{"formula": "WMoS4 (tungsten molybdenum sulfide)", "sg": "R3m", "case": "+2.25% equibiaxial strain in (0001)", "xc": "GFN1-xTB (tight binding)", "mean electron effective mass [m_e]": 0.79}
{"formula": "MgZnSn2O6 (magnesium zinc tin oxide)", "sg": "R3", "xc": "DFT-LDA", "mean electron effective mass [m_e]": 0.24}
{"formula": "Cd5S3Se2", "sg": "R3m", "xc": "DFT (PBEsol)", "mean electron effective mass [m_e]": 0.08}
{"formula": "Pb3MgS4 (lead magnesium sulfide)", "sg": "R-3m", "xc": "DFT (PBEsol)", "remark": "doubtful: the gap is so narrow that the bands may be inverted", "mean electron effective mass [m_e]": 0.26}
{"formula": "Sr2AlNbO6", "sg": "P4/mmm", "xc": "DFT (PBEsol)", "remark": "doubtful", "mean electron effective mass [m_e]": 0.40}
{"formula": "MgB2SnO6", "sg": "R-3", "xc": "r2SCAN meta-GGA", "mean electron effective mass [m_e]": 0.68}
{"formula": "O4SiZr", "sg": "Imm2", "case": "[100], [001] shear strain component = +1.2%", "xc": "DFT (PBE)", "mean electron effective mass [m_e]": 0.68}
{"formula": "InGaO3", "sg": "R-3", "case": "+3.38% shear strain between [1-100] and [11-20]", "xc": "DFT-LDA", "mean electron effective mass [m_e]": 0.16}